DFT results

| Crystal | Space group | System | Functional | Remark | Wavenumber of the lowest-lying optical phonon at the Brillouin zone centre (negative if imaginary) [1/cm] |
|---|---|---|---|---|---|
| Cu₂SnSiO₆ | Pmm2, no. 25 | - | HSE06+D3(BJ) | not the ground state | 33.35 |
| Ta₄Nb₄MnFe | Cmmm, no. 65 | uniaxial [010] strain of +2.4%, laterally clamped | MACE-MPA-0 (machine-learned potential) | - | 65.91 |
| ordered Ta₀.₇₅Nb₀.₂₅Se₂ | R-3m, no. 166 | - | rVV10 | - | 74.88 |
| MgAl | P4/mmm, no. 123 | - | BEEF-vdW | - | 213.3 |